Calculated properties

- FeRh₆Pt in P6̄m2: r²SCAN resistivity times mean free path along worst axis 11.7 ×10⁻¹⁶ Ω m²
- La₄NiO₈ in Cmmm: r²SCAN+U shifted to the HSE06 gap refractive index at long wavelengths 2.32, electronic permittivity 5.37, refractive index at 589 nm 2.52, birefringence at long wavelengths 0.168, birefringence at 589 nm 0.261, onset of direct absorption at 1 per μm 2.35 eV